First-principles data

Compound  Symmetry  Method  Enthalpy of formation [eV per atom]
NbRuIrCo  Pmmm  r²SCAN  -0.3
BaLiAs  #194  PET-OMat-S (machine-learned potential)  -1.0
PdYP  #216  TPSS  -1.0
Hg3MgTe4  #215  r²SCAN+rVV10  -0.4
Cd2Mg2SeTe3  P3m1  r²SCAN+rVV10  -0.8
Zn2NiRu  #123  MS-PBEl  0.0
PtPdSr2Sb2  #7  SOGGA  -0.9
AlAgZr2  #123  PET-MAD-S 1.6 (machine-learned potential)  -0.3